formula & system & theory & remark & result \\
\hline
clean copper (111) surface & reaction [C4H9S]* + HfCp(NMe2)3 → NMe2* + [C4H9S]Hf(C5H5)(NMe2)2* (HfCp(NMe2)3 = (cyclopentadienyl)tris(dimethylamido)hafnium) at a full inhibitor layer of diethyl sulfide (bound by Et2S → C4H9S* + ½ H2; 2.7 per nm²), less one molecule per cell,, lateral cell area: 1.48 nm² & optB88-vdW//r2SCAN+rVV10 & not checked against measurements; an unconfirmed saddle & saddle-point energy relative to the isolated reactants 1.01 eV; barrier height measured from the adsorbed state 2.19 eV \\
a-Si3N4 with 4.3 NH2/nm² and 4.3 NH/nm² & reaction N-H* + Hf(MeCp)2Me2 → N-Hf(MeCp)2Me* + CH4 (Hf(MeCp)2Me2 = dimethylbis(methylcyclopentadienyl)hafnium) at a full inhibitor layer of acetylacetone (enol) (bound by Hacac + NH2* → C5H7O2* + NH3; 3.4 per nm²), lateral cell area: 1.16 nm² & r2SCAN+rVV10 & not checked against measurements; from a constrained structure, not a true saddle; its edge-sharing tetrahedra may be unusually reactive; one patch of a glass that a learned potential made; the slab has a lower form & saddle-point energy relative to the isolated reactants 7.77 eV; barrier height measured from the adsorbed state 8.53 eV; change in transition-state energy on inhibition, inhibited minus uninhibited, most favourable site on each surface 7.65 eV \\
disordered RuO2 layer on Ru(0001), with 3.8 OH per nm² (a model of ruthenium's native oxide) & reaction O-[C3H9Si]* + Hf(NMe2)4 → O-Hf(NMe2)3* + [C3H9Si]NMe2 (Hf(NMe2)4 = tetrakis(dimethylamido)hafnium) at a full inhibitor layer of (dimethylamino)trimethylsilane (bound by SiMe3(NMe2) + H* → SiC3H9* + C2H7N; 2.5 per nm²), less one molecule per cell,, 1.57 nm² cell & optB88-vdW//r2SCAN+rVV10 & not checked against measurements; from a constrained structure, not a true saddle; its electronic state is in doubt; one patch of a glass that a learned potential made; other bonds change too; the top may be a constrained point on the way into the layer & saddle-point energy relative to the isolated reactants 1.32 eV \\
carbon-doped oxide (SiCOH) with two CH3 for every three Si (amorphous Si27C18O45H54 model) & reaction Si-CH3 + H2S → Si-SH + CH4 of one molecule with one Si-CH3 bond, single typical site: bond length 1.84 Å, Si under attack with 3 O and 1 C neighbors, departing C with 3 H and 1 Si neighbors and angles to the bond of 111°, 111° and 111° & rev-vdW-DF2 on r2SCAN+rVV10 geometries & barely checked against measurements; the glass is a bond-switching model; probably about 0.2 eV too low, to judge by coupled cluster on molecules & energy of the transition state with respect to the separated reactants (free molecule and glass) 2.28 eV; E_act with respect to the molecule's most favorable state next to the bond 2.31 eV \\
borophosphosilicate glass (Si28B6P4O75, B:P:Si = 3:2:14) & reaction B-O + H2O → B-OH + H-O of one molecule with one B-O bond, at a single typical bond 1.37 Å long, where the attacked boron has 3 B–O bonds and the leaving oxygen has 1 O–B and 1 O–Si bonds 138° apart & rev-vdW-DF2 on r2SCAN+rVV10 geometries & barely checked against measurements; the glass is a bond-switching model; probably about 0.2 eV too low, to judge by coupled cluster on molecules & energy of the transition state with respect to the separated reactants (free molecule and glass) 0.83 eV; E_act with respect to the molecule's most favorable state next to the bond 1.28 eV \\
amorphous SiO2 with 4.1 OH/nm² & reaction [C2F3O2]* + MoCl5 → Cl* + [C2F3O2]MoCl4 at a full inhibitor layer of CF3COOH (bound by CF3COOH + OH* → C2O2F3* + H2O; 3.4 per nm²), lateral cell area: 1.45 nm² & optB88-vdW//r2SCAN+rVV10 & not checked against measurements; one patch of a glass that a learned potential made; the slab has a lower form & saddle-point energy relative to the isolated reactants 0.90 eV; barrier height measured from the adsorbed state 1.65 eV; ΔE_rxn (separated reactants → adsorbed products) -0.24 eV; energy of the separated products relative to the separated reactants 0.35 eV \\
organosilicate glass (SiCOH) with CH2 as a quarter of its bridges (modelled as Si32C16O48H32) & reaction Si-O + HF → Si-F + H-O of one molecule with one Si-O bond, lowest found in a search over such bonds & r2SCAN on r2SCAN+rVV10 geometries & barely checked against measurements; the glass is a bond-switching model; probably about 0.2 eV too low, to judge by coupled cluster on molecules & energy of the transition state with respect to the separated reactants (free molecule and glass) 0.52 eV \\
wurtzite CoO(0001) with 5.7 bridging OH per nm² (a model of cobalt's native oxide) & reaction O-H* + Ru(EtCp)2 → O-Ru(EtCp)* + EtCpH (Ru(EtCp)2 = bis(ethylcyclopentadienyl)ruthenium) at a full inhibitor layer of butanethiol (bound by BuSH + OH* → C4H9S* + H2O; 5.7 per nm²), less one molecule per cell,, 1.40 nm² cell & HSE06-D3(BJ)//r2SCAN+rVV10 & not checked against measurements; a structure isn't fully relaxed; from a constrained structure, not a true saddle & saddle-point energy relative to the isolated reactants 6.42 eV; barrier height measured from the adsorbed state 7.00 eV; change in transition-state energy on inhibition, inhibited minus uninhibited, most favourable site on each surface 5.24 eV \\
bare Ru(0001) & reaction Hf(OtBu)4 → Hf(OtBu)3* + OtBu* (Hf(OtBu)4 = tetrakis(tert-butoxo)hafnium) at a full inhibitor layer of 3-hexyne (bound by hexyne → C6H9* + ½ H2; 3.2 per nm²), 1.57 nm² cell & r2SCAN+rVV10 & not checked against measurements; from a constrained structure, not a true saddle; the inhibitors move aside, over an unknown barrier & saddle-point energy relative to the isolated reactants 4.30 eV; barrier height measured from the adsorbed state 5.32 eV; change in transition-state energy on inhibition, inhibited minus uninhibited, most favourable site on each surface 6.74 eV \\
clean TiN(100) & reaction HfCl4 → HfCl3* + Cl* at a full inhibitor layer of ethanol (bound by EtOH → C2H5O* + ½ H2; 6.7 per nm²), lateral cell area: 1.78 nm² & optB88-vdW//r2SCAN+rVV10 & not checked against measurements; from a constrained structure, not a true saddle; the top may be a constrained point on the way into the layer & saddle-point energy relative to the isolated reactants 0.90 eV; change in transition-state energy on inhibition, inhibited minus uninhibited, most favourable site on each surface 2.74 eV \\
amorphous Al2O3 with 7.2 OH/nm² & reaction O-H* + MoO2Cl2 → O-MoO2Cl* + HCl at a full inhibitor layer of isopropanol (bound by iPrOH + OH* → C3H7O* + H2O; 3.6 per nm²), lateral cell area: 1.11 nm² & optB88-vdW//r2SCAN+rVV10 & not checked against measurements; one patch of a glass that a learned potential made; the slab has a lower form & saddle-point energy relative to the isolated reactants 0.00 eV; barrier height measured from the adsorbed state 0.58 eV; ΔE_rxn (separated reactants → adsorbed products) -0.14 eV; energy of the separated products relative to the separated reactants 0.01 eV \\
glassy SiO_x at x = 1.75 (Si40O70 structural model) & reaction Si-Si + HF → Si-F + H-Si of one molecule with one Si-Si bond, lowest value found among bonds of this type & r2SCAN on r2SCAN+rVV10 geometries & barely checked against measurements; the glass is a bond-switching model; probably about 0.2 eV too low, to judge by coupled cluster on molecules; a higher saddle may lie on the way & energy of the transition state with respect to the separated reactants (free molecule and glass) 1.13 eV \\
Si0.5Ge0.5(100)-(2×1) with one Cl per dimer atom & etch step (*Si)2GeCl2 + Cl(g) → (*Si)GeCl3 + *Si• (Cl• breaking the Ge-Si back bond, from the Ge side; once the site has reacted with 1 Cl2), Ge site with initial d(Ge–Cl) = 2.14, 2.24 Å and d(Ge–Si) = 2.37, 2.46 Å, 1.22 nm² supercell & RPBE//r2SCAN+rVV10 & r2SCAN+rVV10 missed its lab check on barriers; includes the strain of a crowded layer; its electronic state is in doubt; one random arrangement of the alloy; semilocal DFT tends to lower or remove radicals' barriers; the etchant has already bound at the start; the path was followed in a higher electronic state; the saddle may be that of another motion; without the halogen atom's spin-orbit coupling & ΔETS (relative to the separated reactants) -0.76 eV \\
OSG (SiCOH) with one methyl group per three Si atoms (modeled as Si30C10O55H30) & reaction Si-CH3 + NH3 → Si-NH2 + CH4 of one molecule with one Si-CH3 bond, single site chosen for a low-energy product: bond length 1.83 Å, Si under attack with 3 O and 1 C neighbors, departing C with 3 H and 1 Si neighbors and angles to the bond of 109°, 112° and 113° & PBE0-D3(BJ) on r2SCAN+rVV10 geometries & barely checked against measurements; the glass is a bond-switching model; probably about 0.2 eV too low, to judge by coupled cluster on molecules & energy of the transition state with respect to the separated reactants (free molecule and glass) 2.11 eV; E_act with respect to the molecule's most favorable state next to the bond 2.09 eV \\
clean cobalt (0001) surface & reaction Ru(tmm)(CO)3 → C7H5O3Ru* + H* (by C-H scission; Ru(tmm)(CO)3 = tricarbonyl(trimethylenemethane)ruthenium) at a full inhibitor layer of butanethiol (bound by BuSH → C4H9S* + ½ H2; 6.1 per nm²), lateral cell area: 1.47 nm² & rev-vdW-DF2//r2SCAN+rVV10 & not checked against measurements; the inhibitors move aside, over an unknown barrier; the top may be a constrained point on the way into the layer & saddle-point energy relative to the isolated reactants 6.71 eV; change in transition-state energy on inhibition, inhibited minus uninhibited, most favourable site on each surface 8.89 eV \\
amorphous SiC:H with a hydrogen content of 42 at.% (simulation cell Si40C44H60) & reaction Si-CH3 + HCl → Si-Cl + CH4 of one molecule with one Si-CH3 bond, at one 1.89 Å bond picked for a low product, with the attacked Si bonded to 4 C, and the leaving C to 3 H and 1 Si at angles of 104°, 109° and 122° to the bond & PBE0-D3(BJ) on r2SCAN+rVV10 geometries & barely checked against measurements; the glass is a bond-switching model; probably about 0.2 eV too low, to judge by coupled cluster on molecules; the highest of 2 saddles & energy of the transition state with respect to the separated reactants (free molecule and glass) 1.34 eV; E_act with respect to the molecule's most favorable state next to the bond 1.69 eV \\
P-doped amorphous SiO2 (PSG) with eight Si atoms for every P atom (simulation cell Si32P4O74) & reaction P-O + H2O → P-OH + H-O of one molecule with one P-O bond, at a single typical bond 1.57 Å long, where the attacked phosphorus has 4 P–O bonds and the leaving oxygen has 1 O–P and 1 O–Si bonds 132° apart & rev-vdW-DF2 on r2SCAN+rVV10 geometries & barely checked against measurements; the glass is a bond-switching model; probably about 0.2 eV too low, to judge by coupled cluster on molecules; the highest of 2 saddles; the H passes by way of another atom; a higher saddle may lie on the way & energy of the transition state with respect to the separated reactants (free molecule and glass) 1.52 eV; E_act with respect to the molecule's most favorable state next to the bond 2.05 eV \\
amorphous AlN & reaction Al-N + NH3 → Al-NH2 + H-N of one molecule with one Al-N bond, lowest found in a search over such bonds & r2SCAN+rVV10 & barely checked against measurements; a learned potential made the glass; probably about 0.2 eV too low, to judge by coupled cluster on molecules; the search is unsure in glasses with a metal; the molecule may have easier ways to react; the attacked bond doesn't fully break & energy of the transition state with respect to the separated reactants (free molecule and glass) 0.01 eV \\
FSG dielectric (SiOF) with [F] = 7 at.% (Si36F8O68) & reaction Si-F + NH3 → Si-NH2 + HF of one molecule with one Si-F bond, local environment of one 1.58 Å bond selected for low product-state energy: target Si linked to 1 F and 3 O, outgoing F to 1 Si & r2SCAN+rVV10 & barely checked against measurements; the glass is a bond-switching model; probably about 0.2 eV too low, to judge by coupled cluster on molecules & energy of the transition state with respect to the separated reactants (free molecule and glass) 0.60 eV; E_act with respect to the molecule's most favorable state next to the bond 0.96 eV \\
amorphous TiO2 with 4.1 OH/nm² & reaction O-H* + Hf(NMe2)4 → O-Hf(NMe2)3* + HNMe2 (Hf(NMe2)4 = tetrakis(dimethylamido)hafnium) at a full inhibitor layer of bis(dimethylamino)dimethylsilane (bound by SiMe2(NMe2)2 + H* → SiC4H12N* + C2H7N; 2.0 per nm²), less one molecule per cell,, lateral cell area: 1.46 nm² & HSE06-D3(BJ)//r2SCAN+rVV10 & not checked against measurements; an unconfirmed saddle; one patch of a glass that a learned potential made & saddle-point energy relative to the isolated reactants -1.24 eV; barrier height measured from the adsorbed state 0.76 eV; change in transition-state energy on inhibition, inhibited minus uninhibited, most favourable site on each surface 1.08 eV \\
bare W(110) & reaction MoCl5 → MoCl4* + Cl* at a full inhibitor layer of methanesulfonic acid (bound by MeSO3H → CH3SO3* + ½ H2; 6.1 per nm²), less one molecule per cell,, 1.48 nm² cell & r2SCAN+rVV10 & not checked against measurements; from a constrained structure, not a true saddle; the inhibitors move aside, over an unknown barrier & saddle-point energy relative to the isolated reactants -0.23 eV; barrier height measured from the adsorbed state 2.14 eV; change in transition-state energy on inhibition, inhibited minus uninhibited, most favourable site on each surface 6.53 eV \\
amorphous HfO2 with 6.7 OH/nm² & reaction BCl3 → BCl2* + Cl*, lateral cell area: 1.19 nm² & optB88-vdW//r2SCAN+rVV10 & r2SCAN+rVV10 missed its lab check on barriers; one patch of a glass that a learned potential made; other bonds change too & saddle-point energy relative to the isolated reactants -1.98 eV \\
glassy Hf2Si2O5N2 & reaction Hf-N + NH3 → Hf-NH2 + H-N of one molecule with one Hf-N bond, single typical site: bond length 2.33 Å, Hf under attack with 6 O and 1 N neighbors, departing N with 1 Si and 3 Hf neighbors and angles to the bond of 90°, 101° and 114° & rev-vdW-DF2 on r2SCAN+rVV10 geometries & barely checked against measurements; a learned potential made the glass; other bonds change too; probably about 0.2 eV too low, to judge by coupled cluster on molecules; the search is unsure in glasses with a metal; includes a lasting rearrangement of the glass & energy of the transition state with respect to the separated reactants (free molecule and glass) 2.07 eV \\
glassy GeS2 & reaction Ge-S + H2O → Ge-OH + H-S of one molecule with one Ge-S bond, at a typical Ge–S–Ge linkage of 100°, breaking bond 2.22 Å, target Ge bonded to 4 S, leaving S to 2 Ge & r2SCAN on r2SCAN+rVV10 geometries & barely checked against measurements; a learned potential made the glass; probably about 0.2 eV too low, to judge by coupled cluster on molecules; a higher saddle may lie on the way & energy of the transition state with respect to the separated reactants (free molecule and glass) 0.89 eV; E_act with respect to the molecule's most favorable state next to the bond 1.01 eV \\